First-principles data

Crystal & Symmetry & System & Method & Remark & Result \\
\hline
In₂O₃ (amorphous) & - & In atom (bonded to 6 O; 3.97 Å from the defect) at an O vacancy holding one H (charge +1; as H on metal; the missing O was bonded to 3 In; nearest metals In at 1.9 Å, In at 2.0 Å, In at 2.9 Å, In at 3.6 Å and In at 3.7 Å) & HSE06 on r2SCAN geometries & such values missed their lab check, which had only other elements; a learned potential made the glass & ¹¹⁵In NQCC (C_Q) -78 MHz \\
AlMe2Cl/Ge(100)-(2×1):H with one H on each dimer atom & - & coverage 0.78 per nm², intact & HSE06-D3//r2SCAN+rVV10 & not checked against measurements & adsorption energy relative to half a free dimethylaluminium chloride molecule, [AlMe2Cl]2 -0.11 eV \\
baddeleyite-type hafnium(IV) oxide & - & nitrogen at an interstitial site, charge 0, spin 1/2, about C1 symmetry, nucleus: O with 1 N at 1.39 Å and 3 Hf at 2.17 to 2.30 Å, 1.39 Å from the atom with the most spin & r2SCAN on HSE06 geometries & - & CQ(¹⁷O) -9.79 MHz; integrated spin magnetization in the atom's Voronoi volume 0.186 electrons \\
amorphous InGaZnO₄ quenched at 3 K/ps & - & O atom (bonded to 2 In and 1 Ga; 2.42 Å from the defect) at interstitial H (charge +1; as a hydroxyl; nearest metals In at 2.5 Å, In at 2.7 Å, In at 2.7 Å, Zn at 2.7 Å and Ga at 2.7 Å) & LAK on r2SCAN geometries & such values missed their lab check; a learned potential made the glass & C_Q(¹⁷O) 4.72 MHz \\
a-In–Ga–Zn–O with cation ratio In:Ga:Zn = 1:1:4 & - & H atom (neighbours Ga at 1.53 Å (which has 3 O); nearest O at 2.46 and 2.48 Å) at interstitial H (charge -1; as H on metal; nearest metals Ga at 1.5 Å, Ga at 2.3 Å, Zn at 2.5 Å, Zn at 3.0 Å and Ga at 3.1 Å) & HSE06 on r2SCAN geometries & such values missed their lab check, which had only other elements; a learned potential made the glass; usually not the lowest form at this charge & ²H C_Q 0.084 MHz; asymmetry parameter η of the electric field gradient tensor 0.06 \\
Si₂ON₂ (disilicon dinitride oxide) & #36 & arsenic substitutional on silicon & r2SCAN with HSE06 band edges & the host's gap may be too narrow; this method missed its lab check & (−1/+1) thermodynamic transition level above the valence band edge 3.63 eV; (−1/+1) thermodynamic transition level below the conduction band edge 2.98 eV \\
bare NiAl(110) surface & - & Al atom (bonded to 3 C, and to 2 Ni and Al of the surface) of intact adsorbed AlEt3, coverage 1.08 per nm² & r2SCAN ΔSCF on r2SCAN+rVV10 geometries & not checked against measurements & core-level Al 2p3/2 binding-energy shift (relative to Al bonded to 3 C in gaseous AlEt3, after adding the adsorbate-free surface's work function) -1.79 eV; initial-state part of the Al 2p3/2 shift (relative to Al bonded to 3 C in gaseous AlEt3, after adding the adsorbate-free surface's work function) 0.83 eV; final-state (screening) part of the Al 2p3/2 shift (relative to Al bonded to 3 C in gaseous AlEt3, after adding the adsorbate-free surface's work function) -2.62 eV \\
a-In–Ga–Zn–O with cation ratio In:Ga:Zn = 2:1:1 & - & O atom (bonded to 1 In, 1 Ga and 1 Zn; 2.46 Å from the defect) at an O vacancy holding two H (charge +2; as one H on metal and a hydroxyl; the missing O was bonded to 3 In and 1 Zn; nearest metals Zn at 1.8 Å, In at 2.1 Å, In at 2.4 Å, In at 2.4 Å and Ga at 3.8 Å) & HSE06 on r2SCAN geometries & such values missed their lab check; a learned potential made the glass & C_Q(¹⁷O) 5.39 MHz \\
gaseous CrF2 & - & name: chromium difluoride & binary-encounter-Bethe (BEB) theory on Hartree-Fock orbitals with an ωB97M-V threshold & not checked against measurements; Hartree-Fock's electronic state may differ from DFT's & total ionisation cross section σ_ion for 12 eV electrons 0.0518 Å²; total ionisation cross section σ_ion for 15 eV electrons 0.152 Å²; total ionisation cross section σ_ion for 20 eV electrons 0.920 Å²; total ionisation cross section σ_ion for 30 eV electrons 2.45 Å²; total ionisation cross section σ_ion for 50 eV electrons 4.03 Å²; total ionisation cross section σ_ion for 70 eV electrons 4.73 Å² \\
Cl-doped Σ3 (112)[1-10] symmetric tilt grain boundary of fcc Rh & - & substituting for Rh, 5.65 solute atoms per nm² & r2SCAN + Landauer transport & this method missed its lab check on pure metals' clean boundaries; may not be converged & ΔRA relative to the clean boundary 0.243 fΩ m²; areal resistance 0.610 fΩ m²; mean electron reflectivity 58.6 %; ballistic Landauer conductance per unit area 0.9597 ×10¹⁵ S/m² \\
dimer-reconstructed Si(100)-(2×1) surface with each dimer atom capped by one H & - & etch step (*Si)2(*SiH)SiH + HF(g) + NH3(g) → (*Si)2(*SiH)SiF + H2(g) + NH3(g) (HF replacing H, with NH3 as the proton's relay), 1.18 nm² cell & HSE06-D3(BJ)//r2SCAN+rVV10 & not checked against measurements & co-adsorption energy of both molecules before reaction (negative if bound) -0.87 eV; E_rxn, isolated reactants to isolated products -0.85 eV; energy of the adsorbed products relative to the separated reactants, before desorption -1.24 eV; combined desorption energy of the two gas-phase products 0.40 eV \\
ScAl7N8 & Cm & Be on Sc's site, an ordered alloy & DD-RSH-CAM & a lower state may be missing; this method missed its lab check on levels & zero-phonon line for electron capture in charge state 0 4.07 eV; reorganisation energy λ for electron capture by a centre of charge 0 1.25 eV; average phonon energy for electron capture in charge state 0 65 meV; lower limit of the Huang-Rhys parameter for electron capture at q = 0 19.1; classical ΔEb for nonradiative electron capture at charge 0 1.60 eV; vertical emission energy for radiative electron capture by the 0 state 2.83 eV \\
amorphous HfO2 on amorphous InGa3Zn2O8 & - & added F atom (bonded to 1 Ga at 1.92 Å, 1 Zn at 1.96 Å and 1 Hf at 2.60 Å; 0.8 Å into the amorphous InGa3Zn2O8 from the interface) at an O vacancy with added F (charge +1; 0.8 Å into the amorphous InGa3Zn2O8 from the interface) in a stack & HSE06 ΔSCF & atoms' shifts narrowly missed their lab check; one small model of the interface; includes a wider rearrangement of the stack & F 1s core-level binding energy referenced to the a-InGa₃Zn₂O₈ VBM (calibrated against one experimental line) 683.37 eV \\
reaction [WO₂(C₂H₃O₂)(OH)₂(H₂O)]⁻(aq) ⇌ [WO₂(C₂H₃O₂)(OH)₃]²⁻(aq) + H⁺(aq) & - & ligand, in any protonation state: acetate & ωB97M-V/SMD//B3LYP-D4 with 12 explicit outer waters plus a DLPNO-CCSD(T) correction found without them & the same calculation in ωB97M-V/SMD missed its lab check; the method's mean absolute error on like measurements is 1.9 log units & −log Ka at 25 °C 9.5 \\
hydrogen–titanium neutral-atom pair in isolation & - & lowest electronic state found, spin-unrestricted & scalar-relativistic r2SCAN & spin-contaminated, so the true ground state's may differ & twice the total spin projection (2S_z) at 0.7 Å 1; twice the total spin projection (2S_z) at 0.8 Å 1 \\
4H-SiC(0001) surface whose top silicon atoms each carry one chemisorbed OH & - & Hf atom (in C8H25HfN4; bonded to 4 N, and to O of the surface) of reacted Hf(NMe2)4 (turned into C8H25HfN4 (with H from the slab, on O)), coverage 1.02 per nm² & r2SCAN on r2SCAN+rVV10 geometries & an idealized termination; other products may be lower & ground-state Bader charge of Hf 2.44 e; Bader atomic charge q(Hf) in the core-hole final state, hole charge counted 2.44 e; gain in QTAIM electron population of the adsorbate due to the core hole (exaggerates the charge transfer) 0.20 \\
B2 Co2 Y1 & #139 & r2SCAN structure & HSE06 + Boltzmann transport with a constant mean free path & the same calculation in r2SCAN missed its lab check & ordinary Hall effect (OHE) coefficient in a weak a-axis magnetic field at 295 K (negative for electrons) 1.76 ×10⁻¹⁰ m³/C; low-field ordinary Hall coefficient RH at 295 K for B ∥ c 2.11 ×10⁻¹⁰ m³/C; low-field ordinary Hall constant at 295 K, averaged over field directions (positive if hole-like) 1.88 ×10⁻¹⁰ m³/C \\
Fe (elemental iron) & #229 & in shear on (001) along [100], other stresses relaxed & DFT-PBEsol & - & strain along the plane normal under 1.4% shear 0.0 %; strain along the plane normal under 3.5% shear 0.1 %; strain along the plane normal under 7% shear 0.3 %; strain along the plane normal under 10.5% shear 0.7 %; strain along the plane normal under 14% shear 1.4 %; strain along the plane normal under 17.5% shear 2.0 % \\
the aqueous conversion of [Ru(C2H4NO2)(H2O)4]²⁺ (octahedral, doublet, ligand bound by 1 amine N and 1 carboxyl O) to [Ru(C2H5NO2)(OH)(H2O)4]²⁺ (octahedral, doublet, ligand bound by 1 carboxyl O, protonated at amine N) & - & balanced by liquid water; ligand, in any protonation state: glycinate & r2SCAN-D4/SMD//B3LYP-D4 with no outer waters & not checked against measurements & standard Gibbs energy change at 25 °C 15.2 kJ/mol \\
reaction SiN(CH3)2* → N(CH3)2* + Si* on Si-terminated HfSi(210) (axes b < c < a) & - & - & r2SCAN+rVV10//rev-vdW-DF2 & the same calculation in rev-vdW-DF2 missed its lab check & barrier height from the adsorbed reactant to the transition state 0.93 eV \\
α-quartz SiO2 & P3221 & C on Si's site next to interstitial Cu, charge +1, C2 symmetry, local vibrational mode: the 4th highest of 4, in a phonon gap & DFT-r2SCAN & its lab check passed, but had no case like this; the structure may be metastable in r2SCAN & Δω_harm (¹²C→¹³C at defect C) -17.3 cm⁻¹ \\
C (carbon) & #227 & substitutional nickel, net spin 2 μB at charge 0 and 3 μB at charge -1 & DFT-r2SCAN & the spin is unsure; such energies were too low in their lab check & vertical emission energy for radiative capture of an electron by the defect in charge state 0 1.93 eV; vertical excitation energy from the defect level to the CBM, initial charge state -1 2.27 eV; vertical emission energy for radiative hole capture at charge state -1 2.09 eV; vertical photoionisation energy for hole release from charge state 0 2.43 eV \\
β-trisilicon tetranitride & - & gold at an interstitial site, charge -2, spin 1/2, about Cs symmetry, nucleus: Au with 4 Si at 2.54 to 2.68 Å and 7 N at 2.65 to 2.88 Å, part of the defect, 2.68 Å from the atom with the most spin & DFT-HSE06 & transition-metal guests' couplings missed their lab check; this charge is never the stable one & smallest-magnitude principal value of the ¹⁹⁷Au hyperfine tensor 273 MHz; intermediate-magnitude principal value of the ¹⁹⁷Au hyperfine tensor 275 MHz; A(¹⁹⁷Au) principal value (largest in magnitude) 281 MHz; core-polarization part of the isotropic ¹⁹⁷Au hyperfine coupling -3.23 MHz \\
glassy SiO_x at x = 1.5 (Si₄₄O₆₆ structural model) & - & reaction Si-Si + HF → Si-F + H-Si of one molecule with one Si-Si bond, at one 2.33 Å bond picked for a low transition state, with the attacked Si bonded to 2 O and 2 Si, and the leaving Si to 2 O and 2 Si at angles of 101°, 111° and 122° to the bond & r2SCAN+rVV10 & barely checked against measurements; the glass is a bond-switching model; probably about 0.2 eV too low, to judge by coupled cluster on molecules; the highest of 2 saddles & transition-state energy relative to the gas-phase molecule and pristine glass 0.54 eV; reaction barrier measured from the molecule's most stable state beside the bond 0.97 eV \\
aqueous cleavage of the B-N bond of B(NH2)(OH)-NHB(NH2)2 (a cluster model of boron nitride) by F⁻ & - & 3 further explicit waters, etchant at 1 mol/L, an alternative to the lowest path found, associative path & DLPNO-CCSD(T)/CBS//B3LYP-D4 plus ωB97M-V/SMD solvation & this method missed its lab check & Gibbs energy of activation at 25 °C taken as the largest increase from the reactants or any preceding minimum 104.6 kJ/mol \\
transition state of the gas-phase protolysis Rh(acac)(cod) + N2H4 → Rh(NH2NH)(cod) + Hacac & - & singlet path; Hacac: acetylacetone (enol), acac: acetylacetonate, cod: 1,5-cyclooctadiene & ωB97X-D3(BJ) & - & incipient H–O bond distance 1.11 angstrom; H–O Mayer bond order (forming bond) 0.70 \\
the reaction Al(CH3)3* + MoO2F2* → Al(CH3)3F* + MoO2F* on Mo(110) & - & - & harmonic transition-state theory on rev-vdW-DF2 & this method missed its lab check on barriers; only an estimate, as no saddle converged; further bonds break past the saddle & log10 of the forward rate constant in s⁻¹ at 200 °C, per site at unit coverages 8.3; log10 of the forward rate constant in s⁻¹ at 300 °C, per site at unit coverages 9.2; log10 of the forward rate constant in s⁻¹ at 400 °C, per site at unit coverages 9.8; log₁₀(k_−1/s⁻¹), reverse step, per site with θ = 1 for each reacting adsorbate, T = 300 °C 7.4 \\
bare Cu(111) & - & reaction HfCp(NMe2)3 → Hf(C5H5)(NMe2)2* + NMe2* (HfCp(NMe2)3 = (cyclopentadienyl)tris(dimethylamido)hafnium) at a full inhibitor layer of 1,3-dimethylimidazol-2-ylidene (bound by IMe → C5H7N2* + ½ H2; 3.4 per nm²), 1.48 nm² cell & rev-vdW-DF2//r2SCAN+rVV10 & not checked against measurements; a surface atom is drawn up, over an unknown barrier; from a constrained structure, not a true saddle & transition-state level, with the zero of energy at the separated reactants 2.65 eV; activation energy from the adsorbed state 3.35 eV; shift of the transition-state energy by the inhibitor, inhibited less uninhibited surface, each at its best site 2.84 eV \\
Ca-alloyed SrTiO₃ perovskite with 3 Ca on the Sr sublattice per 8 formula units & - & one quasi-random cell, stress-free, space group Pm & r2SCAN+rVV10 & not checked against measurements & max. O displacement from ideal site 0.37 angstrom \\
the gas-phase dissociation SnCl3(OH)⁺ → SnCl3⁺ + OH & - & - & ωB97M-V//ωB97X-D3(BJ) & not checked against measurements & dissociation energy at 0 K 1.19 eV \\
Ga-Zn-O in the amorphous phase (Ga:Zn at. ratio 5:1) & - & Ga atom (bonded to 4 O; 2.47 Å from the defect) at an O vacancy holding two H (charge +2; as one H on metal and a hydroxyl; the missing O was bonded to 3 Ga; nearest metals Ga at 1.8 Å, Ga at 1.9 Å, Ga at 2.2 Å, Ga at 3.4 Å and Ga at 3.7 Å) & DFT-r2SCAN & not checked against measurements; a learned potential made the glass; without the cell's charged background, about 0.2 eV higher per unit of positive charge; with the core hole its sign may differ & initial-state ΔBE(Ga 1s) vs. the Ga mean in the defect-free film -0.54 eV; initial-state Ga 1s core-level binding energy shift relative to the same atom in the defect-free structure 0.41 eV \\
conversion of Mo(NH₂)F₃* and H* to Mo(NH₂)F₂* and HF* on the mixed Mo–N termination of β-Mo₂N(001) & - & - & harmonic transition-state theory on r2SCAN+rVV10//rev-vdW-DF2 & the same calculation in rev-vdW-DF2 missed its lab check on barriers & log₁₀(k_−1/s⁻¹), reverse step, per site with θ = 1 for each reacting adsorbate, T = 300 °C 10.1 \\